Simulation summary

crystal; symmetry; case; functional; remark; result
tetragonal CuTi2Te4; #141; -; HISS; doubtful: the run may have ended in a false, metastable or unconverged electronic or spin state; maximum atom-resolved spin moment 0.977 Bohr magnetons
tetragonal RbMnSe2; #119; (100) facet, slab thickness = 7.9 Å; DFT (PBEsol); -; workfunction 4.2 eV